First-principles data

Ta2WMo3C3N3 in P31m | rev-vdW-DF2 | electronic DOS in a window of about ±0.4 eV centered on the Fermi energy: 0.282 states/eV per atom
GeSi4C in P3m1 | GFN1-xTB (tight binding) | electronic DOS in a window of about ±0.4 eV centered on the Fermi energy: 0.073 states/eV per atom
PtNiSi2 in Pmn21, point defect Fe_Ni, 25% Fe | DFT (r2SCAN) | electronic DOS in a window of about ±0.4 eV centered on the Fermi energy: 0.272 states/eV per atom
TaNbC in P3m1 | DFT-PBEsol | electronic DOS in a window of about ±0.4 eV centered on the Fermi energy: 0.374 states/eV per atom
NbWTi2O8 in Pm, F substituting for O (site 7 of 8), 6.25% F | DFT-PBEsol | electronic DOS in a window of about ±0.4 eV centered on the Fermi energy: 0.386 states/eV per atom
NbWS4 in P-6m2, point defect Se_S (next to 3 Nb), 1 in 16 | GFN1-xTB (tight binding) | electronic DOS in a window of about ±0.4 eV centered on the Fermi energy: 0.515 states/eV per atom
alpha′-Ag3In in Pm-3m, Zn substituting for In, 1 in 8 | DFT-PBEsol | electronic DOS in a window of about ±0.4 eV centered on the Fermi energy: 0.304 states/eV per atom
Si7C in Amm2, point defect Sb_Si (site 5 of 5), 1 in 28 | PW91 (remark: doubtful) | electronic DOS in a window of about ±0.4 eV centered on the Fermi energy: 0.140 states/eV per atom
Nb3CN2 in Amm2 | DFT-PBEsol | electronic DOS in a window of about ±0.4 eV centered on the Fermi energy: 0.262 states/eV per atom
Ti2CN in C2/m, point defect O_N, 12.5% O | vdW-DF2 | electronic DOS in a window of about ±0.4 eV centered on the Fermi energy: 0.338 states/eV per atom
Au2Bi in Fd-3m, neutral point defect Vac_Au, 24-atom cell | DFT (r2SCAN) (remark: doubtful) | electronic DOS in a window of about ±0.4 eV centered on the Fermi energy: 0.273 states/eV per atom
ordered SnS1.5Te0.5 in P3m1, neutral point defect Te_Sn (next to 6 S), 24-atom cell | r2SCAN+D3(BJ) | electronic DOS in a window of about ±0.4 eV centered on the Fermi energy: 0.199 states/eV per atom
L10 MnGa in P4/mmm, under +1.5% of biaxial strain in the (001) plane | DFT (r2SCAN) | electronic DOS in a window of about ±0.4 eV centered on the Fermi energy: 0.549 states/eV per atom | spin polarization around the Fermi energy: -16.88 % | maximum local spin moment: 3.108 μB
RuIn2 in Fddd, neutral point defect H_i, 24-atom cell | DFT-PBEsol | electronic DOS in a window of about ±0.4 eV centered on the Fermi energy: 0.313 states/eV per atom
La2NiZnSb4 in P-4m2, neutral Sb-on-Ni antisite, 32-atom cell | DFT (r2SCAN) | electronic DOS in a window of about ±0.4 eV centered on the Fermi energy: 0.365 states/eV per atom
NbW3S2Se6 in P3m1, point defect Te_Se (site 1 of 6), 1 in 18 | DFT (LDA) | electronic DOS in a window of about ±0.4 eV centered on the Fermi energy: 0.246 states/eV per atom
PdNi in R-3m | DFT-PBEsol | electronic DOS in a window of about ±0.4 eV centered on the Fermi energy: 1.462 states/eV per atom | spin polarization around the Fermi energy: -60.75 % | maximum local spin moment: 0.810 μB
Nb2CSn MAX phase in P63/mmc | DFT (r2SCAN) | electronic DOS in a window of about ±0.4 eV centered on the Fermi energy: 0.456 states/eV per atom
TaNbC2 in P-6m2 | DFT (r2SCAN) | electronic DOS in a window of about ±0.4 eV centered on the Fermi energy: 0.397 states/eV per atom
CaCu5 in P6/mmm, neutral point defect Vac_Ca, 36-atom cell | DFT-PBE | electronic DOS in a window of about ±0.4 eV centered on the Fermi energy: 0.378 states/eV per atom
ordered Hf1.5Ti0.5CN in P4mm, point defect S_N (next to 2 Hf and 4 Ti), 1 in 8 | DFT (r2SCAN) | electronic DOS in a window of about ±0.4 eV centered on the Fermi energy: 0.198 states/eV per atom
Ag3Cu3AlSn in Pm, point defect Pd_Cu (site 1 of 3), 1 in 12 | DFT (r2SCAN) | electronic DOS in a window of about ±0.4 eV centered on the Fermi energy: 0.273 states/eV per atom
HfTi6N7 in P-1 | DFT-PBE | electronic DOS in a window of about ±0.4 eV centered on the Fermi energy: 0.413 states/eV per atom
ordered In0.8Ga0.2Sb in R3m | DFT (LDA) (remark: doubtful) | electronic DOS in a window of about ±0.4 eV centered on the Fermi energy: 0.043 states/eV per atom
NaSb2 in Fd-3m | DFT-PBEsol (remark: doubtful) | electronic DOS in a window of about ±0.4 eV centered on the Fermi energy: 0.249 states/eV per atom
PtAgCuIn in Pmmm | TPSS | electronic DOS in a window of about ±0.4 eV centered on the Fermi energy: 0.357 states/eV per atom
PdTeSe in P3m1 | DFT-PBEsol | electronic DOS in a window of about ±0.4 eV centered on the Fermi energy: 0.415 states/eV per atom
Ta3Al2SiC5 in P1 | DFT-PBEsol | electronic DOS in a window of about ±0.4 eV centered on the Fermi energy: 0.336 states/eV per atom
W3Ge2Si4 in Fmm2, neutral point defect Ge_Si (next to 5 Si and 5 W), 27-atom cell | DFT-PBEsol | electronic DOS in a window of about ±0.4 eV centered on the Fermi energy: 0.177 states/eV per atom
TaMoCo6 in P-6m2 | DFT-PBE | electronic DOS in a window of about ±0.4 eV centered on the Fermi energy: 0.955 states/eV per atom
YSc4N5 in I4/mmm, point defect Cd_Y, 1 in 5 | DFT-PBEsol | electronic DOS in a window of about ±0.4 eV centered on the Fermi energy: 0.117 states/eV per atom
Cr2MoB12 in Immm | rSCAN | electronic DOS in a window of about ±0.4 eV centered on the Fermi energy: 0.119 states/eV per atom